Within RPBE on r2SCAN geometries, one impact of a neutral 5 eV F atom on fluorinated monoclinic HfO2(-111), with 18.3 F per nm² (incident along the normal, aimed at a point 0.1 Å from the highest Hf atom, on a line that passes 0.54 Å from F 1.8 Å above the top and 0.10 Å from Hf at the top, slab at 0 K) (remark: not checked against measurements; one trajectory, not a mean) is found to have a lasting energy change (of the relaxed slab holding the F and whatever left it, at rest, over the untouched slab and the free projectile) of -0.62 eV. I transfer to the surface (SiH₂I₂* → SiH₂I* + I*) on the Si-terminated C54-TiSi₂(111) slab with a preadsorbed Si adlayer of 8.8 atoms nm⁻² (lateral cell area: 1.36 nm²) was studied in optB88-vdW//rev-vdW-DF2 (remark: the same calculation in rev-vdW-DF2 missed its lab check on clean surfaces' barriers), where its activation barrier from the adsorbed reactant equals 0.43 eV, its reverse activation barrier from the separately adsorbed products equals 1.03 eV and its energy of the transition state relative to the gas-phase reactant equals -0.22 eV. a gallium vacancy near the interface of Al₂O₃ with the As-terminated (001) surface of In₀.₅Ga₀.₅As (5.4 Å into the In0.5Ga0.5As from interface 2, the lower As-terminated (001) face of In0.5Ga0.5As against Al2O3, at a site bonded to 4 As, Fermi level at the VBM of In0.5Ga0.5As, against α-Ga) was studied in HSE06 (remark: one site in one model; the defect moves or rebonds away from this site; not converged with the cell's size; a hybrid's energy for a metal is a doubtful reference; not checked against measurements), where its formation energy (charge +1) equals 2.31 eV. The Ti–H complex (Ti_Si–Hᵢ) in β-N₄Si₃ (total magnetization (μB): 0 for q = +1, 1 for q = 0, metastable minimum for q = 0) was studied in DD-r2SCAN (remark: such values missed their lab check), where its vertical emission energy if radiative (electron capture at charge +1) equals 2.94 eV, its vertical photoionization energy (electron release from charge 0) equals 4.64 eV, its vertical emission energy if radiative (hole capture at charge 0) equals 2.31 eV and its vertical photoionization energy (hole release from charge +1) equals 4.01 eV. Within ωB97X-D3(BJ), the homogeneous gas-phase protolytic reaction between Sc(CH₃O)Cl₂ and CH₃OH producing Sc(CH₃O)₂Cl and HCl is found to have a reaction entropy at 298 K and 1 bar of -10.2 J/(mol K) and a zero-point contribution to the reaction enthalpy of -11.5 kJ/mol. the reaction H₂* → 2 H* on CH₃-precovered (7.7 nm⁻²), Al/Co-terminated CoAl(110) (lateral cell area: 0.91 nm²) was studied in harmonic transition-state theory on optB88-vdW//rev-vdW-DF2 (remark: the same calculation in rev-vdW-DF2 missed its lab check on clean surfaces' barriers), where its log10 of the backward rate constant in s⁻¹ (300 °C, per site at unit coverages) equals -3.8 and its log10 of the reaction probability per collision from the gas (300 °C, if the layer doesn't block it) equals -12.3. Within r2SCAN on HSE06 geometries, a substitutional Pd impurity at the Si site (PdSi) in 4H-CSi (4H polytype, charge 0, spin 1, on the hexagonal site of Si, about Cs symmetry, nucleus: Pd with 4 C at 2.03 to 2.10 Å, part of the defect and with the most spin) (remark: the ground state is unsure) is found to have a net spin on the atom (in its Voronoi cell) of 0.586 electrons. Within LDA, RP Ba₄Ti₃O₁₀ (stress-free, space group Fmm2, the ideal Ruddlesden-Popper cell's axes a ≤ b) (remark: this method missed its lab check) is found to have a lattice constant a of 3.950 Å, a lattice constant b of 3.950 Å, a lattice constant c of 28.808 Å and a volume per formula unit of 224.77 Å³. Sb on Hf's site in HfZrO4 (space group Pc) (net spin 0 μB at charge -3 and 1 μB at charge -4, in a metastable form at charge -4) was studied in HSE06 (remark: one charge is never the lowest (negative U); the same atoms are lower as another defect; such energies were too low in their lab check), where its vertical photoionization energy (electron release from charge -4) equals 1.59 eV. Within HSE06-D3(BJ)//r2SCAN+rVV10, the reaction Ti(SCH3)3* + CH3SH(g) → Ti(SCH3)4* + H* (on O) at a top Ti atom (originally bonded to 5 O) on uncovered (110) surface of TiO₂ in the rutile structure (A = 1.15 nm² per surface cell) (remark: not checked against measurements; a state may be metastable; sensitive to the slab's thickness) is found to have a reaction energy of the ligand's uptake of -0.58 eV. subsurface interstitial Cl under the Al-terminated γ-TiAl(110) surface (indices of the four-atom cell, 1.5 Cl atoms/nm², most stable site 2.15 to 5 Å deep) was studied in r2SCAN+rVV10 on rescaled rev-vdW-DF2 geometries (remark: the same calculation in rev-vdW-DF2 missed its lab check on pure metals; the slab may have a lower magnetic state; metastable, as a structure with a displaced host atom lies lower), where its absorption energy (Cl taken from gaseous HCl minus ½ H2, negative if exothermic) equals 3.21 eV and its energy relative to Cl on the surface equals 4.59 eV. The Hf–Sn complex (HfSi–SnSi) in low quartz (O₂Si) (charge -1, spin 1/2, about C1 symmetry, nucleus: O with 1 Hf at 1.87 Å and 1 Sn at 1.99 Å, 1.99 Å from the atom with the most spin) was studied in HSE06 (remark: a lower, rearranged state exists), where its net p spin on the atom (in its PAW sphere) equals 0.008 electrons. Within optB86b-vdW, a bilayer of BiTeCl (Te-Bi-Cl from the bottom) in AbC BcA stacking (stacking sequence read from the bottom up, capital letters denote anions) (remark: not checked against measurements) is found to have a valence band maximum relative to the vacuum above of -6.976 eV and a conduction band minimum relative to the vacuum above of -5.998 eV. An O atom (bonded to 1 In and 2 Ga; 2.43 Å from the defect) at an O vacancy (charge +2; the missing O was bonded to 3 Ga; nearest metals Ga at 1.6 Å, Ga at 2.3 Å, Ga at 3.0 Å, Ga at 3.2 Å and Ga at 3.3 Å) in amorphous In-Ga-Zn oxide (In:Ga:Zn = 1:4:1) was studied in r2SCAN (remark: not checked against measurements; a learned potential made the glass; includes a lasting rearrangement of the glass; without the cell's charged background, about 0.2 eV higher per unit of positive charge; with the core hole its sign may differ), where its initial-state O 1s binding-energy shift (relative to its element's mean in the defect-free film) equals 0.17 eV and its initial-state O 1s binding-energy shift (relative to the same atom without the defect) equals 0.04 eV. 2H-WS₂ (space group P63/mmc) with Ru replacing 4.17% of the W atoms (7.7×10²⁰ cm⁻³) (bulk layered material, dopants in the neutral charge state, periodically repeated, pristine-host r2SCAN+rVV10 cell, C2v (mm2) point symmetry at the dopant site, without SOC) was studied in LAK on r2SCAN+rVV10 geometries (remark: not checked against measurements; another form is close in energy, and other methods may prefer it; the valence band edge is ill-defined), where its calculated mean energy of the Ru d level in the gap (above the valence band edge) equals 1.14 eV, its calculated bottom of the Ru d level in the gap (above the valence band edge) equals 0.920 eV, its calculated top of the Ru d level in the gap (above the valence band edge) equals 1.28 eV, its filling of the Ru d level in the gap equals 0.0 % and its share on Ru of the Ru d level in the gap equals 36 %. Within DD-PBE0 on HSE06 geometries, a substitutional C impurity at the O site (CO) in c-In₂O₃ (charge +3, spin 1/2, about C1 symmetry, nucleus: In with 5 O at 2.04 to 2.33 Å, 3.8 Å from the atom with the most spin) (remark: this charge is never the stable one; the isotropic part lacks core polarization) is found to have an isotropic ¹¹⁵In hyperfine coupling a of 186 MHz and an axial ¹¹⁵In hyperfine coupling b (A∥ = a + 2b) of 5.34 MHz. An O atom (bonded to 1 Ga and 3 Zn at 1.91 to 2.29 Å) in non-crystalline Ga-Zn oxide of metal composition Ga:Zn = 1:1 (quenched structure 3, no defects) was studied in HSE06 on r2SCAN geometries (remark: such values missed their lab check; a learned potential made the glass), where its quadrupole coupling C_Q of ¹⁷O equals 3.94 MHz. An O atom (of a hydroxyl; neighbours Ga at 2.04 Å (which has 5 O), Zn at 2.19 Å (5 O), In at 2.21 Å (7 O); H at 0.974 Å; 0.97 Å from the defect) at interstitial H (charge +1; as a hydroxyl; nearest metals Zn at 2.3 Å, Ga at 2.4 Å, In at 2.6 Å, Ga at 3.0 Å and In at 3.0 Å) in amorphous indium gallium zinc oxide with an atomic ratio of In:Ga:Zn = 3:2:1 (1 eV broadening, energies calibrated against the measured ZnO peak) was studied in r2SCAN with half a core hole (remark: such values missed their lab check; a learned potential made the glass), where its onset of the O K-edge absorption (where the cross-section reaches 0.25 Mb) equals 533.71 eV, its centroid of the O K-edge absorption (over 528 to 548 eV) equals 540.23 eV, its peak energy of the O K-edge absorption (1st of 3 peaks) equals 536.7 eV, its peak energy of the O K-edge absorption (2nd of 3 peaks) equals 539.0 eV and its peak energy of the O K-edge absorption (3rd of 3 peaks) equals 542.0 eV. One impact of a neutral 25 eV Kr atom on pristine Cu(111) (normal incidence, impact parameters 0.71 and 1.90 Å to two top-layer Cu atoms, slab at 0 K, depth measured from the topmost host atom, positive inward) was studied in r2SCAN molecular dynamics (remark: one trajectory, not a mean), where its kinetic energy of the projectile (at 1.3 fs) equals 25.04 eV, its kinetic energy of the projectile (at 9.8 fs) equals 25.01 eV, its kinetic energy of the projectile (at 18.4 fs) equals 24.83 eV, its kinetic energy of the projectile (at 27.1 fs) equals 23.73 eV, its kinetic energy of the projectile (at 36.3 fs) equals 16.30 eV and its kinetic energy of the projectile (at 40.8 fs) equals 9.23 eV. a lone Na ad-atom on Fe(100) was studied in RPBE (remark: the same calculation in r2SCAN+rVV10 missed its lab check on barriers), where its hopping diffusion barrier in the easiest direction equals 0.070 eV. An O atom (bonded to 1 In and 2 Ga; 3.90 Å from the defect) at an O vacancy with one H 3.5 Å away (charge -1; as H on metal; the missing O was bonded to 1 In and 3 Zn; the metals nearest to the vacant site are In at 1.6 Å, In at 1.8 Å, Zn at 2.0 Å, Zn at 3.6 Å and In at 3.9 Å) in a-InGaZnO₄ cooled at a rate of 270 × 10¹² K/s was studied in LAK on r2SCAN geometries (remark: such values missed their lab check; a learned potential made the glass; metals trap two of the electrons, and in HSE06 such forms are almost never as stable as charge +1; includes a lasting rearrangement of the glass), where its quadrupole coupling C_Q of ¹⁷O equals 5.15 MHz. An In atom (bonded to 5 O; 3.43 Å from the defect) at interstitial H (charge +1; as a hydroxyl; nearest metals Zn at 2.4 Å, Zn at 2.6 Å, In at 2.7 Å, In at 2.9 Å and In at 2.9 Å) in non-crystalline In-Zn oxide of metal composition In:Zn = 2:1 was studied in LAK on r2SCAN geometries (remark: such values missed their lab check, which had only other elements; a learned potential made the glass), where its quadrupole coupling C_Q of ¹¹⁵In equals 159 MHz. Within r2SCAN+rVV10 on rescaled r2SCAN geometries, Cl migration by the interstitial mechanism in Hf (space group P63/mmc) (remark: not checked against measurements) is found to have a migration barrier for diffusion in three dimensions (without zero-point energy) of 2.23 eV and a migration barrier for diffusion in three dimensions (with zero-point energy from r2SCAN) of 2.21 eV. Within PBEsol on HSE06 geometries, an N vacancy (charge -1; 2.3 Å into the amorphous Si3N4 from the interface at the N face (000-1) of Al0.25Ga0.75N; nearest its centre are H at 1.2 Å, N at 1.8 Å and Si at 2.0 Å) in a stack of Al₀.₂₅Ga₀.₇₅N/Si₃N₄ heterostructure formed on the polar surfaces of Al₀.₂₅Ga₀.₇₅N (remark: atoms' shifts narrowly missed their lab check; one small model of the interface; includes a wider rearrangement of the stack; a bond of the stack has broken; a lower structure may be missing) is found to have an initial-state N 1s binding-energy shift caused by the defect (one atom 2.6 Å from the defect's centre, the higher in value of 2 sorts there) of -0.01 eV, an initial-state N 1s binding-energy shift caused by the defect (one atom 2.7 Å from the defect's centre, the lower in value of 2 sorts there) of -0.83 eV and an initial-state Si 2p binding-energy shift caused by the defect (one atom 3.5 Å from the defect's centre) of -0.60 eV.